{"formula": "wurtzite GaN", "sg": "P63mc", "case": "Fe on Ga's site next to interstitial N, charge 0, spin 2, about Cs symmetry, nucleus: Ga with 4 N at 1.93 to 1.96 Å, 3.18 Å from the atom with the most spin, mean of 2 alike", "xc": "DD-PBE0 on HSE06 geometries", "CQ(⁶⁹Ga) [MHz]": -4.56, "N↑ − N↓ in the atom's Voronoi cell [electrons]": 0.007}
{"formula": "beta-Ga₂O₃", "case": "lithium–hydrogen complex (Li(Ga)–Hᵢ), charge 0, spin 1/2, on the Ga site with 4 O at a mean 1.84 Å, about C1 symmetry, nucleus: Ga with 4 O at 1.82 to 1.89 Å, 1.89 Å from the atom with the most spin", "xc": "DD-PBE0 on HSE06 geometries", "remark": "the sign means little, as η is near 1", "CQ(⁶⁹Ga) [MHz]": -23.3}